DFT results

Formula	Symmetry	Method	Result
Li2CoMnCl6	R3, #146	r2SCAN+U shifted to the HSE06 gap	long-wavelength refractive index 1.81; high-frequency dielectric constant 3.27; refractive index at 589 nm 1.84; optical anisotropy Δn in the long-wavelength limit 0.004; birefringence at 589 nm 0.006; Abbe value 35
K2Mg2Nb4O13	C2/m, #12	r2SCAN shifted to the HSE06 gap	long-wavelength refractive index 1.95; high-frequency dielectric constant 3.81; refractive index at 589 nm 2.00; optical anisotropy Δn in the long-wavelength limit 0.124; birefringence at 589 nm 0.134; Abbe value 30
WOTe7Cl5	Pcca	r2SCAN+rVV10 shifted to the HSE06 gap	long-wavelength refractive index 3.03; high-frequency dielectric constant 9.18; refractive index at 589 nm 3.51; optical anisotropy Δn in the long-wavelength limit 0.236; birefringence at 589 nm 0.528; direct-transition absorption onset at α = 1 × 10⁴ cm⁻¹ 1.60 eV
Cs2Pb2Si2O7	P-3m1, #164	r2SCAN shifted to the HSE06 gap	long-wavelength refractive index 1.85; high-frequency dielectric constant 3.42; refractive index at 589 nm 1.90; optical anisotropy Δn in the long-wavelength limit 0.055; birefringence at 589 nm 0.068; Abbe value 26
Ca2GdRuO6	Pc, #7	r2SCAN shifted to the HSE06 gap	long-wavelength refractive index 2.20; high-frequency dielectric constant 4.85; refractive index at 589 nm 2.32; optical anisotropy Δn in the long-wavelength limit 0.050; birefringence at 589 nm 0.068; Abbe value 11
Ba3CaS4	P4/mmm	r2SCAN+rVV10 shifted to the HSE06 gap	long-wavelength refractive index 2.11; high-frequency dielectric constant 4.46; refractive index at 589 nm 2.21; optical anisotropy Δn in the long-wavelength limit 0.006; birefringence at 589 nm 0.008; Abbe value 15
BaCaSn	Pnma, #62	r2SCAN shifted to the HSE06 gap	long-wavelength refractive index 3.74; high-frequency dielectric constant 14.0; refractive index at 589 nm 3.55; optical anisotropy Δn in the long-wavelength limit 0.134; birefringence at 589 nm 0.453; direct-transition absorption onset at α = 1 × 10⁴ cm⁻¹ 0.70 eV
Na2Ca3Cl8	C2/m	r2SCAN+rVV10 shifted to the HSE06 gap	long-wavelength refractive index 1.62; high-frequency dielectric constant 2.62; refractive index at 589 nm 1.64; optical anisotropy Δn in the long-wavelength limit 0.014; birefringence at 589 nm 0.015; Abbe value 46